DFT results

FeB-type titanium monosilicide(001) surface in Pnma, no. 62, t_film = 7.4 Å
functional: PBEsol
work function: 4.1 eV

ScAg, (110)-oriented film, thickness t ≈ 10 Å
functional: PBE
work function: 3.6 eV

PtNiGeSi(010) surface in P21/m, no. 11, t_film = 3.6 Å
functional: PBEsol
work function: 4.6 eV

CrSi2-type tantalum digermanide(0001) surface, t_film = 9.0 Å
functional: PBEsol
work function: 4.4 eV

Ta2VC3 in Immm, (100) surface, 9.2 Å film
functional: r2SCAN
work function: 4.0 eV

tantalum disilicide, (0001)-oriented film, thickness of about 11 Å, with substitution of the outermost Ta by Mo
functional: PBEsol
work function: 4.5 eV

B2 AlPd in Pm-3m, (110) surface, 8.6 Å film
functional: PBEsol
work function: 4.8 eV

WC-type molybdenum mononitride(11-20) surface, t_film = 4.3 Å
functional: r2SCAN
work function: 4.1 eV
measured: MoN (phase not stated): work function 5.33 eV (capacitor top electrode material)

ZrWC2 in P-6m2, (11-20) surface, 4.6 Å film
functional: PBEsol
work function: 3.7 eV

Hf3ZrCN(010) surface in Amm2, no. 38, t_film = 15.1 Å
functional: r2SCAN
work function: 3.5 eV

ZrTiSi4 in Amm2, (010) surface, 5.4 Å film
functional: PBEsol
work function: 4.2 eV

TiCoNi2Al2 in Amm2, (010) surface, 6.1 Å film
functional: PBEsol
remark: doubtful: the cell's symmetry or starting geometry may have kept it from a lower structure
work function: 4.6 eV

Mg3Au, (0001) film, about 13 Å thick, with In for the outermost Mg
functional: PBEsol
work function: 4.2 eV

GeBi2Se2Te2 in R3m, no. 160, ultrathin sheet, 2 ML
functional: rev-vdW-DF2
remark: doubtful
work function: 5.3 eV

titanium tribromide, ultrathin sheet
functional: PBEsol
work function: 4.9 eV

dhcp aluminum(0001) surface in P63/mmc, no. 194, t_film = 16.2 Å
functional: rSCAN
work function: 4.2 eV
measured: Al (fcc, Fm-3m): work function 4.2 eV (photoelectric)

rock-salt zirconium nitride(110) surface in Fm-3m, no. 225, t_film = 9.6 Å
functional: AM05
work function: 2.1 eV
measured: ZrN (Fm-3m): work function 3.9 eV

RuIrGeSi in P4mm, (110) surface, 6.2 Å film
functional: PBEsol
work function: 4.9 eV

HfTiSe4 in C2/m, no. 12, ultrathin sheet, 1L
functional: PBE+D3(BJ)
work function: 5.2 eV

L10 NiFe(101) surface in P4/mmm, no. 123, t_film = 12.3 Å
functional: r2SCAN+rVV10
work function: 5.0 eV

Lu2Pt2BiSb(11-20) surface in R3m, no. 160, t_film = 6.9 Å
functional: PBE
remark: doubtful
work function: 3.6 eV

CoNiSi2, (010)-oriented film, thickness ≈ 12 Å, indices referred to the ordered cell, Pt substituted for the outermost Co
functional: r2SCAN
work function: 4.6 eV

Ba2Si3Ge(010) surface in Imm2, no. 44, t_film = 9.4 Å
functional: PBE
work function: 2.8 eV

IrSi2(111) surface in Fm-3m, no. 225, t_film = 9.8 Å
functional: PBEsol
work function: 5.1 eV